Calculated properties

Calculations on an isolated sheet of GaSe (gallium(II) selenide) with LAK yield an ionization energy of 6.16 eV.

Calculations on an isolated sheet of InTe (indium(II) telluride) (P-6m2, no. 187) (2 layers) with PBE+D3(BJ) yield an ionization energy of 5.04 eV.

With LDA, we obtain for the (100) facet of Ga3Al2AsSb4 (Imm2, no. 44) (6.4 Å film) an ionization energy of 4.83 eV.

With PBE, we obtain for the (001) facet of karrooite (magnesium dititanate) (Cmcm, no. 63) (10.1 Å film) an ionization energy of 6.11 eV.

Calculations on an isolated sheet of Sb2Se2Te (R3m, no. 160) (2 layers) with r2SCAN+D3(BJ) (remark: doubtful) yield an ionization energy of 5.48 eV.

Calculations on the (11-20) facet of LaLuO3 (lanthanum lutetium oxide) (P3m1, no. 156) (5.6 Å film) with PBE yield an ionization energy of 4.13 eV.

With LDA, we obtain for the (11-20) facet of Ga2NP (R3m, no. 160) (7.0 Å film) an ionization energy of 5.51 eV.

Calculations on the (110) facet of indium(III) antimonide-I (9.4 Å film) with revPBE yield an ionization energy of 4.48 eV. As measured, it has an ionisation energy of 4.77 eV (single crystal, (110) face, photoelectric threshold).

Calculations on the (010) facet of Ba2LaNbO6 (C2/m, no. 12) (6.1 Å film) with AM05 yield an ionization energy of 4.30 eV.

Calculations on an isolated sheet of Bi2S3 (bismuth trisulfide) (R-3m, no. 166) (2 layers) with PBE+D3 yield an ionization energy of 6.34 eV.

Calculations on an isolated sheet of MoSeTe (Pmma, no. 51) (1 layer) with HSE06@PBE yield an ionization energy of 5.08 eV.

Calculations on the (100) facet of PbZnPF (P4/nmm, no. 129) (5.9 Å film) with HSE06@PBE yield an ionization energy of 5.24 eV.

With HSE06@PBE, we obtain for the (11-20) facet of MgZnSe2 (P3m1, no. 156) (4.1 Å film) an ionization energy of 6.92 eV.

With HSE06@PBE, we obtain for the (11-20) facet of CuPt-ordered In2PAs (R3m, no. 160) (8.5 Å film) an ionization energy of 5.39 eV.

Calculations on the (11-20) facet of In5P3Sb2 (R3m, no. 160) (4.3 Å film) with PBEsol yield an ionization energy of 5.13 eV.

With revTPSS, we obtain for a sheet of Hf3S3TeSe2 an ionization energy of 5.50 eV.

Calculations on the (11-20) facet of Cd3SeTe2 (P3m1, no. 156) (6.9 Å film) with revPBE+D3 yield an ionization energy of 5.30 eV.

Calculations on the (11-20) facet of SnGeTe2 (C2/m, no. 12) (8.6 Å film) with HSE06 yield an ionization energy of 4.59 eV.

Calculations on an isolated sheet of LaYGeI2 (R3m, no. 160) (2 layers) with PBE+D3(BJ) (remark: doubtful) yield an ionization energy of 4.44 eV.

Calculations on the (100) facet of ZrTiO4 (zirconium titanate) (I-4m2, no. 119) (3.9 Å film) with PBEsol yield an ionization energy of 7.21 eV.

With PBEsol, we obtain for the (100) facet of Be2Cd3S4Te (I-4m2, no. 119) (3.9 Å film) an ionization energy of 4.43 eV.

With r2SCAN, we obtain for the (001) surface of YTaO4 (P21) (16.1 Å film) an ionization energy of 3.68 eV.

Calculations on the (010) surface of monoclinic Ga2S3 (Cc) (13.1 Å film) with AM05 yield an ionization energy of 5.86 eV.

Calculations on the (001) facet of rocksalt lead(II) selenide (Fm-3m, no. 225) (6.1 Å film) with PBEsol yield an ionization energy of 4.38 eV.